First-principles data

DFT (r2SCAN) gives Cu3InGa7AlAs6S6 (Pmm2, no. 25) a magnetic moment of 0.00 μB/atom. DFT (r2SCAN) predicts that CsBaSr2Mg7Al9N16 (P1, no. 1) has a magnetic moment of 0.00 μB/atom.